crystal	system	method	remark	result
hydroxylated α-Al2O3(0001) surface with 15.3 bridging OH groups per nm²	surface Al atom (bonded to 5 O; 1.4 Å below the adsorbate-free surface's top heavy atom) beside the adsorbed product of the step O-MoF5* + H2O → O-MoF4(OH)* + HF (earlier: MoF6 binds at O-H and loses F as HF), surface coverage 0.73 nm⁻²	r2SCAN ΔSCF on r2SCAN+rVV10 geometries	its lab check passed, but had no case like this; its calibration, in a metal, may not carry over; the product may have lower forms	Al 2p3/2 core-electron binding energy (CEBE) from the adsorbate-free substrate's vacuum level on a scale anchored to one measured line 78.05 eV
bare RuAl(110)	surface Al atom (bonded to 6 Ru and Al, and to F of the adsorbate; 0.1 Å above the adsorbate-free surface's top heavy atom) beside reacted WF6 (split into F4W (on Al and Ru) and 2 × F (on Al and Ru)), coverage 1.00 per nm²	r2SCAN ΔSCF on r2SCAN+rVV10 geometries	its lab check passed, but had no case like this; its calibration, in a metal, may not carry over; other products may be lower	Fermi-referenced Al 2p3/2 XPS binding energy calibrated to a single measured peak 72.45 eV
bare NiAl(110)	surface Al atom (bonded to 6 Ni and 4 Al, and to C of the adsorbate; level with the adsorbate-free surface's top heavy atom) beside reacted GaEt3 (split into C4H10Ga (on Al and Ni) and C2H5 (on Al and Ni)), coverage 1.08 per nm²	PBEsol ΔSCF on r2SCAN+rVV10 geometries	its lab check passed, but had no case like this; its calibration, in a metal, may not carry over; other products may be lower	Fermi-referenced Al 2p3/2 XPS binding energy calibrated to a single measured peak 72.52 eV